Simulation summary

Q: What does transition-state theory on ωB97M-V//r2SCAN+rVV10 give for the reaction N-H* + Ru(C6H6)(chd) → N-Ru(chd)(C6H6·H)* (Ru(C6H6)(chd) = (benzene)(1,3-cyclohexadiene)ruthenium) on NH2/NH-terminated amorphous Si3N4 (4.3 NH2/nm², 4.3 NH/nm²) (1.16 nm² supercell, gas pressure 10 Pa) (remark: r2SCAN+rVV10 missed its lab check on sticking probabilities; a lower path may exist; its edge-sharing tetrahedra may be unusually reactive; one patch of a glass that a learned potential made; the slab has a lower form; with estimated vibrations)?
A: The log10 of the forward rate constant from the adsorbed state (s⁻¹) at 250 °C is -7.8.